Within vdW-DF-cx, hexagonal Cr3Fe3Sn2 (P-6m2, no. 187) (-2% [0001] uniaxial strain) is found to have a magnetic moment of 0.9 Bohr magnetons per atom.
rhombohedral Fe2PF (R-3m, no. 166) was studied in DFT (PBEsol) (remark: doubtful: the cell's symmetry or starting geometry may have kept it from a lower structure), where its D(E) averaged from about 0.2 eV below to about 0.2 eV above E_F equals 0.989 states/eV per atom, its ⟨v_F⟩ equals 1.536 10⁵ m/s, its spin polarisation of the electronic states near the Fermi level equals -53.47 % and its max. atomic spin moment m_s equals 1.308 μ_B.
Within PBE+D3(BJ), tetragonal ordered Rb0.6Na0.4Br (I4/mmm, no. 139) (at 2 GPa) (remark: doubtful: the cell isn't fully relaxed) is found to have an electron effective mass m* of 0.35 m₀.
trigonal YSc2N3 (P-3m1, no. 164) was studied in DFT (PBE), where its bulk modulus K equals 181 GPa.
Within DFT (PBE), orthorhombic W2MoSi6 (C222, no. 21) (biaxial ε_∥ = +0.8%, (100) plane) is found to have a maximum distance from Mo to its first-shell neighbors of 2.720 angstrom and a lattice strain perpendicular to the (100) planes of -0.391 %.
Within DFT (PBEsol), Bi2FeAlO6 (R3) (+1% biaxial strain in the (0001) plane) (remark: not the ground state) is found to have a max. atomic spin moment m_s of 3.919 μ_B, a strain energy per atom of 2.431 meV per atom and an average in-plane stress (tensile positive) of 3.453 GPa.
Within MACE-MPA-0 (machine-learned potential), CaCuOS (Pmmm) is found to have an E_form of -1.3 eV/atom.
Within r2SCAN+SOC, hexagonal ordered Ti0.5Zr0.5N (P-6m2, no. 187) is found to have a cell volume per atom of 11 Å3/atom.